HSE06 hybrid DFT gives the La–Cu complex (La$_\text{Hf}$–Cu$_\text{i}$) in m-HfO$_2$ (spin state with total moment 1 μB for defect charge -1 and 0 μB for defect charge -2) (remark: one charge is never the lowest (negative U); the host also self-traps holes; such energies were too low in their lab check) a vertical emission energy if radiative (hole capture at charge -2) of 3.82 eV. DD-r2SCAN gives the Li–vacancy complex (Li$_\text{Ga}$–V$_\text{O}$) in β-Ga$_2$O$_3$ in C2/m (Ga site with 4 O neighbours at a mean 1.84 Å and O site with 3 Ga neighbours at a mean 1.91 Å, magnetic moment 2 μ_B at q = +2 and 1 μ_B at q = +1) (remark: the host also self-traps holes; such values missed their lab check) a vertical emission energy if radiative (hole capture at charge +1) of 0.11 eV and a vertical photoionization energy (hole release from charge +2) of 2.88 eV.